We ran r2SCAN meta-GGA on BaTi5Al3 [P4/nmm] and found that its largest atomic moment is 0.78 μB, its magnetisation is 0.01 T and its size of the spin polarisation at Fermi level is 2 %. When LiPd2H4 [Fd-3m] is calculated with r2SCAN meta-GGA, the Bader charge of H is -0.27 e.